a-GaZnO (Ga:Zn = 1:2), O atom (bonded to 1 Ga and 3 Zn at 1.87 to 2.14 Å), defect-free, melt-quenched sample 5 by r²SCAN (remark: such values missed their lab check; a learned potential made the glass) => quadrupole coupling C_Q of ¹⁷O 2.35 MHz, field-gradient asymmetry η 0.41
gas-phase silylation W((CH3)3CN)2(N(CH3)2)2 + SiH4 → W((CH3)3CN)2(N(CH3)2)(SiH3) + HN(CH3)2 by transition-state theory with Eckart tunneling on ωB97M-V//ωB97X-D3(BJ) (remark: not checked against measurements) => log10 of the reaction probability per collision (100 °C, high-pressure limit) -23.8, log10 of the reaction probability per collision (200 °C, high-pressure limit) -19.7, log10 of the reaction probability per collision (300 °C, high-pressure limit) -16.9, log10 of the reaction probability per collision (400 °C, high-pressure limit) -15.0
AlAs4In3 (P-43m), K in an interstitial position (K_{i}), ordered alloy, chemical potentials referenced to the elemental phases by r2SCAN+rVV10 with HSE06 band edges (remark: a lower state may be missing; not checked against measurements) => formation energy with Fermi level in mid gap 0.91 eV, most stable charge with Fermi level in mid gap 1 e
CdTe (cadmium telluride), As–P complex (As_{Te}–P_{Te}), charge +2, C1 symmetry, further mode above the host's phonon bands: the 3rd highest of 4 calculated, largest on a Cd with 3 Te as neighbours by r²SCAN (remark: the defect has a further local mode, which wasn't calculated) => harmonic wavenumber 170 cm-1
4H-SiC (P63mc), C on Si's site next to S on C's site, 4H polytype, charge +1, spin 1/2, on the hexagonal site of C and the quasi-cubic site of Si, about Cs symmetry, nucleus: Si with 4 C at 1.87 to 1.95 Å, 3.06 Å from the atom with the most spin, mean of 2 alike by HSE06 (remark: the isotropic part lacks core polarization) => isotropic ²⁹Si hyperfine coupling a -19.1 MHz, axial ²⁹Si hyperfine coupling b (A∥ = a + 2b) -1.77 MHz
AlAs8Ga7 (F-43m), H in an interstitial position (H_{i}), ordered alloy, chemical potentials referenced to the elemental phases by HSE06 (remark: a lower state may be missing; not checked against measurements) => formation energy with Fermi level in mid gap 1.40 eV, most stable charge with Fermi level in mid gap 1 e, formation energy with Fermi level at valence band top (charge +1) 0.66 eV, formation energy with Fermi level at valence band top (charge -1) 2.35 eV
interstitial O defect in the near-interface region of a SiO2/4H-SiC(11-20) stack, 0.4 Å into the amorphous SiO2 from interface 2, bonded to 1 C + 2 Si at charge 0, bonded to 2 Si at charge -2, Fermi level at the VBM of 4H-SiC, against O2 molecules by HISS (remark: one site in one model; its rebonding leaves an atom further out short of a bond; its depth differs with its charge; not checked against measurements) => formation energy (charge -1) 2.65 eV
ZrC (zirconium carbide) (Fm-3m), C-site Zn (Zn_{C}), rich limits from the elemental reference phases or the onset of spontaneous vacancy formation, neglecting secondary compound phases by r²SCAN (remark: not checked against measurements) => solution energy (Zr-rich, Zn from bulk Zn) 2.15 eV, solution energy (C-rich, Zn from bulk Zn) 3.29 eV